First-principles data

ferroelectric orthorhombic hafnium oxide, Pd on the Hf site by HSE06 => emission width at 300 K (electron capture at charge -1) 0.79 eV